{"compound": "free-standing θ-Al2O3(001) slab (C2/m) with 8 cation layers", "system": "indices based on a 11.8 × 2.9 × 5.6 Å unit cell, bare surfaces", "method": "r²SCAN+rVV10", "remark": "this method missed its lab check", "Δd_1,2/d_bulk (cation layers counted from the surface, average of both surfaces) [%]": 1.0, "Δd_2,3/d_bulk (cation layers counted from the surface, average of both surfaces) [%]": 1.9, "Δd_3,4/d_bulk (cation layers counted from the surface, average of both surfaces) [%]": -0.1, "Δd_4,5/d_bulk (cation layers counted from the surface, average of both surfaces) [%]": 0.0}
{"compound": "a free-standing (-111) film of 3 cation layers cut from monoclinic (P21/c) Hf0.5Zr0.5O2", "system": "Hf and Zr in alternate planes, in-plane lattice relaxed, with areas as cut, bare", "method": "r²SCAN+rVV10", "remark": "this method missed its lab check", "Δd_1,2/d_bulk (cation layers counted from the surface, average of both surfaces) [%]": 1.6}
{"compound": "substrate-free HfO2 film with a thickness of 8 cation layers, cut parallel to the (001) plane of the polar Pca21 crystal", "system": "polar axis along c, 1×2 supercell, 1 O²⁻ transferred from the negative to the positive surface per 52 Å²", "method": "r²SCAN+rVV10", "remark": "not checked against measurements", "interlayer relaxation between cation layers 1 and 2 relative to the bulk (numbered from the positive polar surface) [%]": 1.3, "interlayer relaxation between cation layers 2 and 3 relative to the bulk (numbered from the positive polar surface) [%]": -1.4, "interlayer relaxation between cation layers 3 and 4 relative to the bulk (numbered from the positive polar surface) [%]": -1.1, "interlayer relaxation between cation layers 4 and 5 relative to the bulk (numbered from the positive polar surface) [%]": -0.2, "interlayer relaxation between cation layers 5 and 6 relative to the bulk (numbered from the positive polar surface) [%]": -0.3, "interlayer relaxation between cation layers 6 and 7 relative to the bulk (numbered from the positive polar surface) [%]": 0.5}
{"compound": "unsupported AlN(100) film (NaCl structure, Fm-3m, 4 cation layers)", "system": "no adsorbates", "method": "r²SCAN+rVV10", "remark": "this method missed its lab check", "Δd_1,2/d_bulk (cation layers counted from the surface, average of both surfaces) [%]": -1.8, "Δd_2,3/d_bulk (cation layers counted from the surface, average of both surfaces) [%]": 0.8}
{"compound": "a free-standing (101) film of 12 cation layers cut from polar orthorhombic (Pca21) ZrO2", "system": "polar axis c, bare, faces named by its polarization as cut", "method": "r²SCAN+rVV10", "remark": "this method missed its lab check; the film left that phase as it relaxed, and what it became depends on the search", "interlayer relaxation between cation layers 1 and 2 relative to the bulk (numbered from the positive polar surface) [%]": -18.0, "interlayer relaxation between cation layers 2 and 3 relative to the bulk (numbered from the positive polar surface) [%]": 11.9, "interlayer relaxation between cation layers 3 and 4 relative to the bulk (numbered from the positive polar surface) [%]": -3.7, "interlayer relaxation between cation layers 4 and 5 relative to the bulk (numbered from the positive polar surface) [%]": 0.2, "interlayer relaxation between cation layers 5 and 6 relative to the bulk (numbered from the positive polar surface) [%]": -1.2, "interlayer relaxation between cation layers 6 and 7 relative to the bulk (numbered from the positive polar surface) [%]": -0.9}
{"compound": "isolated slab of 10 cation layers cleaved from bulk rutile TiO2 (P42/mnm) along the (001) plane", "system": "2×2 supercell, 4 H2O adsorbed on each surface per 84 Å² cell", "method": "r²SCAN+rVV10", "remark": "not checked against measurements", "Δd_1,2/d_bulk (cation layers counted from the surface, average of both surfaces) [%]": -17.5, "Δd_2,3/d_bulk (cation layers counted from the surface, average of both surfaces) [%]": 16.1, "Δd_3,4/d_bulk (cation layers counted from the surface, average of both surfaces) [%]": -13.8, "Δd_4,5/d_bulk (cation layers counted from the surface, average of both surfaces) [%]": 13.4, "Δd_5,6/d_bulk (cation layers counted from the surface, average of both surfaces) [%]": -12.5}
{"compound": "a free-standing (11-20) film of 10 cation layers cut from wurtzite (P63mc) ZnO", "system": "bare", "method": "r²SCAN+rVV10", "remark": "this method missed its lab check", "Δd_1,2/d_bulk (cation layers counted from the surface, average of both surfaces) [%]": -17.2, "Δd_2,3/d_bulk (cation layers counted from the surface, average of both surfaces) [%]": 4.6, "Δd_3,4/d_bulk (cation layers counted from the surface, average of both surfaces) [%]": -1.9, "Δd_4,5/d_bulk (cation layers counted from the surface, average of both surfaces) [%]": 1.1, "Δd_5,6/d_bulk (cation layers counted from the surface, average of both surfaces) [%]": -0.8}
{"compound": "free-standing (01-11) film of 3 cation layers cut from hexagonal (P-3m1) La2O3", "system": "indices based on a 3.9 × 3.9 × 6.1 Å unit cell, bare surfaces", "method": "r²SCAN+rVV10", "remark": "this method missed its lab check", "Δd_1,2/d_bulk (cation layers counted from the surface, average of both surfaces) [%]": -1.1}
{"compound": "(0001) slab in vacuum with 10 cation layers cleaved from bulk wurtzite GaN (space group P6_3mc)", "system": "OH⁻/H⁺ adsorbed on the positive/negative polar surface, 3 of each per 2×2 supercell of area 35 Å²", "method": "r²SCAN+rVV10", "remark": "not checked against measurements", "interlayer relaxation between cation layers 1 and 2 relative to the bulk (numbered from the positive polar surface) [%]": -0.2, "interlayer relaxation between cation layers 2 and 3 relative to the bulk (numbered from the positive polar surface) [%]": 0.0, "interlayer relaxation between cation layers 3 and 4 relative to the bulk (numbered from the positive polar surface) [%]": -0.1, "interlayer relaxation between cation layers 4 and 5 relative to the bulk (numbered from the positive polar surface) [%]": -0.1, "interlayer relaxation between cation layers 5 and 6 relative to the bulk (numbered from the positive polar surface) [%]": 0.0, "interlayer relaxation between cation layers 6 and 7 relative to the bulk (numbered from the positive polar surface) [%]": 0.0}
{"compound": "unsupported MgO(100) film (NaCl structure, Fm-3m, 8 cation layers)", "system": "2×2 supercell, 1 NH3 adsorbed on each surface per 35 Å² cell", "method": "r²SCAN+rVV10", "remark": "not checked against measurements", "Δd_1,2/d_bulk (cation layers counted from the surface, average of both surfaces) [%]": -0.7, "Δd_2,3/d_bulk (cation layers counted from the surface, average of both surfaces) [%]": 0.3, "Δd_3,4/d_bulk (cation layers counted from the surface, average of both surfaces) [%]": 0.1, "Δd_4,5/d_bulk (cation layers counted from the surface, average of both surfaces) [%]": 0.1}
{"compound": "freestanding (100)-oriented film of GeO2 in the α-PbO2 structure (Pbcn, 8 cation layers thick)", "system": "indices based on a 4.3 × 5.3 × 4.8 Å unit cell, bare surfaces", "method": "r²SCAN+rVV10", "remark": "this method missed its lab check", "Δd_1,2/d_bulk (cation layers counted from the surface, average of both surfaces) [%]": -1.7, "Δd_2,3/d_bulk (cation layers counted from the surface, average of both surfaces) [%]": -0.2, "Δd_3,4/d_bulk (cation layers counted from the surface, average of both surfaces) [%]": 0.1, "Δd_4,5/d_bulk (cation layers counted from the surface, average of both surfaces) [%]": 0.0}
{"compound": "freestanding (001)-oriented film of SnO2 in the α-PbO2 structure (Pbcn, 4 cation layers thick)", "system": "indices based on a 4.7 × 5.7 × 5.2 Å unit cell, bare surfaces", "method": "r²SCAN+rVV10", "remark": "this method missed its lab check; it may have no barrier to the lower form; only metastable", "(d_1,2 − d_bulk)/d_bulk for cation planes numbered from the face with higher E_vac [%]": -1.0, "(d_2,3 − d_bulk)/d_bulk for cation planes numbered from the face with higher E_vac [%]": 2.1, "(d_3,4 − d_bulk)/d_bulk for cation planes numbered from the face with higher E_vac [%]": 0.3}
{"compound": "a free-standing (001) film of 6 cation layers cut from β (C2/m) Ga2O3", "system": "indexed on a 12.2 × 3.0 × 5.8 Å cell, 2×1 cell, with 2 H2O taken up on each face per 37 Å² cell", "method": "r²SCAN+rVV10", "remark": "not checked against measurements", "Δd_1,2/d_bulk (cation layers counted from the surface, average of both surfaces) [%]": -0.2, "Δd_2,3/d_bulk (cation layers counted from the surface, average of both surfaces) [%]": 0.0, "Δd_3,4/d_bulk (cation layers counted from the surface, average of both surfaces) [%]": -0.1}